DFT results

Compound & Case & Theory & Relative contribution of the named vibration to the band [%] \\
\hline
alpha-cristobalite SiO$_2$ (101) surface carrying 4.9 × 10¹⁴ single silanols/cm² & band of the rock of CH3 bonded to Si (the highest in wavenumber of 3 such; 3 modes per cell) at the reacting site before the step O-SiMe3* + SiH2(NEt2)2 → O-SiH2(NEt2)* + SiMe3(NEt2) (earlier: SiMe3(NMe2) binds at O-H and loses NMe2 as HNMe2), in-plane cell area of 1.6 nm² & r2SCAN+rVV10 & 71 \\